First-principles data

Crystal	Symmetry	Method	Remark	Result
tetragonal FeNi2InN	P4/mmm	r2SCAN + spin-orbit coupling	-	μ_orb of In (spins ∥ c) -0.002 μB; m_L(Fe) with spins along the a direction 0.016 μB
orthorhombic LiGeNbO5	Pnma	r2SCAN meta-GGA	-	hole polaron effective mass 10 m₀
tetragonal CoPd2Pt	P4mm	r2SCAN meta-GGA	-	elastic anisotropy (universal index) 1.6
I4/mcm Fe2B(101) on R3m GeTe(11-20)	-	r2SCAN+rVV10 with HSE06 band edges	this method failed a lab check: a barrier's change between two metals on one substrate	Φ_Bp -0.02 eV
Y2IrSn4	Amm2	r2SCAN meta-GGA	-	principal EFG component V_zz at the Ir site 4.34 ×10²¹ V/m²; quadrupole asymmetry parameter for iridium 0.65; magnitude of C_Q(Ir) 85.6 MHz; highest Ir NQR frequency 45.7 MHz
tetragonal Fe3Ni12Si	P4/mmm	r2SCAN + spin-orbit coupling	-	μ_orb of Si (spins ∥ c) -0.002 μB; m_L(Si) with spins along the a direction -0.002 μB
Cu2CdSnTe2Se2	Fmm2	r2SCAN+rVV10	-	rms displacement of Sn along the a axis at 298 K 0.113 Å; r.m.s. amplitude of vibration of tin parallel to the b axis at 298 K 0.110 Å; root-mean-square displacement of tin along the c axis at 298 K 0.104 Å; rms displacement of Te along the a axis at 298 K 0.121 Å; r.m.s. amplitude of vibration of tellurium parallel to the b axis at 298 K 0.112 Å; root-mean-square displacement of tellurium along the c axis at 298 K 0.111 Å
orthorhombic Ni5Pt6Sb	Immm	r2SCAN + spin-orbit coupling	-	anisotropy constant K 1.79 MJ/m³; magnetocrystalline energy 0.37 meV per magnetic atom; magnetocrystalline anisotropy field μ₀H_A 11 T; magnetic hardness parameter √(K/(μ₀M_s²)) 3.79; theoretical maximum energy product 31 kJ/m³